DFT results

We ran HSE06+D3(BJ) on C28H26N4S4 (P-1) (at 3 GPa) (remark: doubtful: the cell isn't fully relaxed) and found that its calculated band-gap energy is 1.1 eV. We ran SOGGA on Ni7PdPtMn3 (Pmmm) (at 3 GPa) and found that its calculated band-gap energy is 0.0 eV.